Computed values

DFT (r2SCAN) run on monoclinic Cu2O8Ti3 (C2/m), V_Ti^{×} (site 2 of 2), 26 atoms per supercell (remark: not the ground state) finished: calculated largest spacing between adjacent energy levels near the Fermi level = 1.506 eV, calculated highest occupied to lowest unoccupied eigenvalue gap = 0.000 eV